Computed values

- amorphous In-Ga-Zn-O (In:Ga:Zn = 1:2:1), O atom (bonded to 1 In and 2 Ga; 3.52 Å from the defect) at an O vacancy holding one H (charge +1; as H on metal; the missing O was bonded to 1 In and 2 Ga; nearest metals Ga at 1.9 Å, In at 2.0 Å, Ga at 2.9 Å, In at 3.1 Å and Zn at 3.3 Å): HSE06 on r2SCAN geometries (remark: such values missed their lab check; a learned potential made the glass; includes a lasting rearrangement of the glass) oxygen-17 quadrupolar coupling C_Q 3.60 MHz
- nickel–tantalum neutral-atom pair in isolation, state: lowest found, energy reference: free atoms: scalar-relativistic CCSD(T) (remark: not checked against measurements; lacks spin-orbit coupling, which matters here; less sure, as one determinant describes the pair poorly) potential energy of interaction with the atoms 1 Å apart 131.2 eV, potential energy of interaction with the atoms 1.1 Å apart 77.48 eV, potential energy of interaction with the atoms 1.2 Å apart 45.43 eV
- reaction Rh(EtCp)* → Rh* + (EtCp)* on Rh(211): harmonic transition-state theory on optB88-vdW//rev-vdW-DF2 (remark: the same calculation in rev-vdW-DF2 missed its lab check on barriers; an earlier saddle may be higher) log10 of the forward rate constant in s⁻¹ at 200 °C 7.0, log10 of the forward rate constant in s⁻¹ at 300 °C 8.0, log10 of the forward rate constant in s⁻¹ at 400 °C 8.7, base-10 logarithm of the per-site reverse rate constant in s⁻¹ at 300 °C and unit coverages 8.9
- H loss from cyclo[CH(CH2CH3)CH2CH2CH2CH2CH2]* to the surface, giving cyclo[C(CH2CH3)CH2CH2CH2CH2CH2]* + H*, on Ru(10-11): optB88-vdW//rev-vdW-DF2 (remark: the same calculation in rev-vdW-DF2 missed its lab check) activation energy from the adsorbed reactant 0.97 eV, apparent activation energy relative to the gas-phase reactant -0.15 eV
- ZnO(0001) (wurtzite, hydroxylated, 5.6 bridging OH/nm²), C atom (in C2F3O2; bonded to 3 F and C) of the adsorbed product of the step OH* + CF3COOH → O2CCF3* + H2O, at a coverage of 0.92/nm²: HSE06 ΔSCF on r2SCAN+rVV10 geometries (remark: not checked against measurements; the slab has an unscreened polarization field; the product may have lower forms; less sure, as electrons probably drifted into a level that the hole pulls down) ΔBE(C 1s) vs. C bonded to 3 F and C in CF3COOH(g) -2.97 eV
- dissociative attachment of a free electron to HfOF2 (gas phase, products HfF2⁻ and O): ωB97M-V//ωB97X-D3(BJ) (remark: not checked against measurements) 0 K thermochemical threshold energy 5.93 eV
- isolated W atom on defective free-standing ML 1T-PtS2 (one V_S, upper S sublayer), adsorbed from above: r2SCAN+rVV10 (remark: this method missed its lab check) z coordinate relative to the sheet's mid-plane 1.28 Å
- gas-phase reaction Ru(EtCp)Me(CO)2 + NH3 → Ru(EtCp)(NH2)(CO)2 + CH4: ωB97M-V//PBE0-D3(BJ) (remark: not checked against measurements) reaction enthalpy ΔHr at T = 298 K 15.2 kJ mol⁻¹, reaction Gibbs energy, ΔrG, at T = 298 K and p = 1 bar 16 kJ mol⁻¹, reaction Gibbs energy, ΔrG, at T = 500 K and p = 1 bar 17 kJ mol⁻¹, reaction Gibbs energy, ΔrG, at T = 700 K and p = 1 bar 19 kJ mol⁻¹